Computed values

[transition-state theory on r2SCAN+rVV10 (no better than guessing on published processes)] clean (111) surface of copper in comparison with amorphous SiO2 bearing 4.1 OH per square nanometer, initial uptake of MoCl5 after the inhibitor 3-hexyne (100 Pa; a layer with a one-molecule gap in each cell wherever it stays), precursor at 10 Pa (remark: this method missed its lab check on sticking probabilities; first steps on ideal surfaces, not a film's selectivity; one patch of a glass that a learned potential made; the slab has a lower form; this approach missed its lab check on selectivity; uptake on Cu(111) may be too high; uptake on SiO2 may be too low): log10[uptake rate on Cu(111) / uptake rate on SiO2] at 250 °C = 1.0, log10[uptake rate on Cu(111) / uptake rate on SiO2] at 400 °C = 1.8, log10[uptake rate on Cu(111) / uptake rate on SiO2] at 550 °C = 2.2
[RPBE] MgNiGe (space group Pnma) (remark: not checked against measurements): SF, summed over both spins = 21.2 Å⁻², Fermi velocity averaged over the Fermi surface = 5.76 ×10⁵ m/s, density of states at the Fermi level = 0.414 states/(eV atom)
[HSE06] polar Pca2₁ phase of ZrO2 with 6.25 cat.% Sc and 6.25 cat.% V, stress-free, one quasi-random Zr28Sc2V2O64 cell, single domain, axis 1 the long one and 3 along the polarization as counted from fluorite (remark: not checked against measurements; the polar phase is strongly distorted): e33 = -1.52 C/m2, e31 = -2.14 C/m2, e32 = -2.00 C/m2, e15 = -0.47 C/m2, e24 = 0.60 C/m2
[harmonic transition-state theory on optB88-vdW//rev-vdW-DF2] the reaction SiCl2I2* → SiCl2I* + I* on Si-terminated TaSi2(10-12) (remark: the same calculation in rev-vdW-DF2 missed its lab check on barriers; the surface itself rearranges): 300 °C reverse rate constant per site at unit coverages, log10(k/s⁻¹) = -2.2
[RPBE//rev-vdW-DF2] Co(CH2CCH2)(CO) on the (0001) surface of cobalt (remark: the same calculation in rev-vdW-DF2 missed its lab check): formation energy ΔEf with respect to solid cobalt and gaseous CH4, H2O and H2 = 6.31 eV
[r2SCAN] indium(III) antimonide (space group F-43m), 1/2[1-10](111) slip, in the shuffle set (remark: not checked against measurements): unstable stacking fault energy γ_usf with relaxation only normal to the slip plane = 739 mJ/m², fractional slip displacement at the energy maximum, relaxed only along the plane normal = 0.5, maximum restoring stress, relaxation along the plane normal only = 5.44 GPa
[r2SCAN on r2SCAN+rVV10 geometries] hydroxylated anatase TiO2(001), with 4.7 terminal OH per nm², C atom (bonded to 3 H and N; one of 2 alike) of intact adsorbed SiMe3(NMe2), coverage 0.78 per nm² (remark: the real surface's full reconstruction is left out; at best metastable, as a reacted form is lower): Q_Bader of C (ground state) = 0.33 e, QTAIM charge of C in the presence of the core hole, including the hole's charge = -0.79 e, ΔN_Bader of the adsorbate (core-hole state minus ground state, overestimates charge transfer) = 0.14
[rev-vdW-DF2] Al(C2H5)2 adsorbed on the (110) facet of Al3Ta with Al as the terminating layer (remark: this method missed its lab check): energy of formation from Al(s), CH4(g) and H2(g) = 2.11 eV
[RPBE//rev-vdW-DF2] the reaction CH3* → CH2* + H* on Si-terminated IrSi(011) (axes b < a < c) (remark: not checked against measurements): reaction energy relative to isolated adsorbed species, without coadsorbate interactions = 0.86 eV
[r2SCAN] molybdenum disilicide (space group I4/mmm), C11b structure, in shear on (013) along [100], other stresses relaxed: strain normal to the shear plane at 1.4% shear strain = 0.0 %, strain normal to the shear plane at 3.5% shear strain = 0.1 %, strain normal to the shear plane at 7% shear strain = 0.4 %, strain normal to the shear plane at 10.5% shear strain = 0.9 %, strain normal to the shear plane at 14% shear strain = 1.7 %, strain normal to the shear plane at 17.5% shear strain = 2.7 %
[LC-ωPBE-D3(BJ)/SMD//B3LYP-D4] HF2⁻-induced cleavage in water of the Si-Si bond in the SiH-Si dimer of a silicon cluster model (a nine-atom Si(100) cage plus H caps), 3 further explicit waters, etchant at 1 mol/L, associative path (remark: this method missed its lab check; no saddle was found, so a constrained structure stands in for it): ΔG(TS2, Si–Si cleavage) vs. separated reactants at 25 °C = 96.7 kJ/mol
[RPBE//rev-vdW-DF2] niobium diphosphide (space group C2/m) (remark: not checked against measurements): free energy of formation from the elements (solid Nb + black phosphorus) at 200 °C, harmonic approximation = -0.670 eV atom⁻¹, free energy of formation from the elements (solid Nb + black phosphorus) at 300 °C, harmonic approximation = -0.664 eV atom⁻¹, free energy of formation from the elements (solid Nb + black phosphorus) at 400 °C, harmonic approximation = -0.657 eV atom⁻¹
[HSE06-D3(BJ)//r2SCAN+rVV10] amorphous SiO2 film surface with an areal OH density of 4.1/nm², reaction O-[C3H9Si]* + MoO2Br2 → O-MoOBr2(O[C3H9Si])* at a full inhibitor layer of (dimethylamino)trimethylsilane (bound by SiMe3(NMe2) + H* → SiC3H9* + C2H7N; 2.8 per nm²), 1.45 nm² cell (remark: not checked against measurements; one patch of a glass that a learned potential made; the slab has a lower form): ΔETS (vs. separated reactants) = 1.14 eV, activation barrier from the adsorbed state = 1.78 eV, ΔE_rxn (separated reactants → adsorbed products) = -0.36 eV
[DD-PBE0 on HSE06 geometries] alpha-aluminium oxide, Sb substituting for Al (SbAl), charge +1, spin 1/2, about C3 symmetry, nucleus: Al with 6 O at 1.83 to 2.03 Å, 2.86 Å from the atom with the most spin (remark: this charge is never the stable one; the isotropic part lacks core polarization): ²⁷Al isotropic hyperfine coupling constant = -2.53 MHz, ²⁷Al dipolar hyperfine coupling b (A∥ = a_iso + 2b) = 0.34 MHz
[HSE06 on r2SCAN geometries] InGaZnO4 (amorphous, quench rate = 270 K/ps), O atom (bonded to 1 In and 2 Ga; 3.21 Å from the defect) at an O vacancy holding one H (charge +1; as H on metal; the missing O was bonded to 2 In, 1 Ga and 1 Zn; nearest metals Ga at 1.8 Å, In at 2.2 Å, In at 2.3 Å, Zn at 2.4 Å and In at 3.6 Å) (remark: such values missed their lab check; a learned potential made the glass): nuclear quadrupole coupling constant C_Q of ¹⁷O = 4.83 MHz
[HSE06 on r2SCAN+rVV10 geometries] polar orthorhombic (Pca21) ZrO2 with Lu on 6.25% of the cation sites and Ta on 6.25% of the cation sites, stress-free, one quasi-random Zr28Lu2Ta2O64 cell, uniform polarization reversal with oxygen crossing the cation planes, through Pbcm: calculated band gap (at the transition state) = 5.23 eV